First-principles data

With r2SCAN, we obtain for Zn8Ga (R-3m) a net spin moment of 0.0 μ_B/atom.